## tetragonal YMn2Si2 in I4/mmm, no. 139
r2SCAN results
site magnetic moment (max.): 2.37 Bohr magnetons
magnetisation μ0M: 0.00 T
magnitude of the spin polarisation of the Fermi-level density of states: 0.00 %
magnetic energy difference ΔE = E_other − EFM (lowest-energy other order): -27.9 meV per magnetic atom
lab value: ordered moment = 2.4 μB (for Mn)

## YMnTe3 in P2/m
HSE06+D3 results
remark: the magnetic order is undecided
magnetic moment per atom: 0.0 μ_B/atom

## orthorhombic Mg2HgCdTe4 in Pmn21, no. 31
r²SCAN+rVV10 results
theoretical density: 5.32 g cm⁻³
energy above the convex hull of competing phases: 12 meV per atom
cohesive energy per atom: 2.64 eV per atom

## trigonal ZnGaAlAs2S in P3m1, no. 156, (01-13)-oriented surface
r2SCAN results
remark: may be polar
surface formation energy: 0.8 J m⁻²